{"compound": "alpha-aluminum(III) oxide", "system": "missing O atom, net spin moment: 0 μB for charge 0, 1 μB for charge -1", "method": "r²SCAN", "remark": "one charge is never the lowest (negative U); from an extrapolated curve; such values missed their lab check", "ΔE_rel at q = -1, initial geometry q = 0 [eV]": 1.52, "SHR in charge state -1, from the geometry of charge state 0": 35}
{"compound": "the reaction CH3C(C)C(C)CH* → CH2C(C)C(C)CH* + H* on Ru(10-11)", "method": "RPBE//rev-vdW-DF2", "Ea from the adsorbed reactant [eV]": 0.72}
{"compound": "F on O's site in amorphous InGaZnO4 of low density (5.24 g/cm³)", "system": "at an O site originally bonded to Zn at 1.86 Å, Zn at 1.89 Å, In at 2.05 Å", "method": "r²SCAN", "remark": "a learned potential made the glass; not checked against measurements; one site in one model", "reaction energy ΔE for V_O (charge 0) + ½F2 → filled site (charge +1) with EF at the conduction band minimum (negative if favourable) [eV]": -4.41, "reaction energy ΔE for V_O (charge +2) + ½F2 → filled site (charge +1) with EF at the conduction band minimum (negative if favourable) [eV]": -4.41}
{"compound": "methyl-terminated amorphous SiO2 with residual OH (2.8 Si-CH3 and 1.4 OH per nm²), a model of SiOCH", "system": "WCl5 adsorbed, lateral cell area: 1.45 nm²", "method": "rev-vdW-DF2//r2SCAN+rVV10", "remark": "not checked against measurements; one patch of a glass that a learned potential made; the slab may have a lower form", "molecular E_ads, negative for exothermic adsorption [eV]": -0.75}